{"compound": "reduced-density amorphous InGaZnO4 (ρ = 5.53 g cm⁻³)", "system": "O atom (bonded to 1 In, 1 Ga and 2 Zn; 3.70 Å from the defect) at interstitial H (charge -1; as H on metal; nearest metals Ga at 1.6 Å, Zn at 1.7 Å, Ga at 3.1 Å, Ga at 3.1 Å and Ga at 3.1 Å)", "method": "r²SCAN", "remark": "such values missed their lab check; a learned potential made the glass; usually not the lowest form at this charge", "¹⁷O quadrupole coupling constant (C_Q) [MHz]": 2.32, "electric field gradient asymmetry parameter": 0.48}
{"compound": "amorphous In2O3", "system": "O atom (bonded to 4 In at 2.17 to 2.22 Å), defect-free, quenched sample 4", "method": "HSE06 on r2SCAN geometries", "remark": "such values missed their lab check; a learned potential made the glass", "¹⁷O quadrupole coupling constant (C_Q) [MHz]": -2.20}